Y3PTe2 [P-3m1], (10-10)-oriented surface, t_film = 14.3 Å by r²SCAN -> average nearest-neighbor distance 2.886 Å, distance between the top and bottom atomic planes of the slab 13.59 Å, shortest interatomic contact 2.721 Å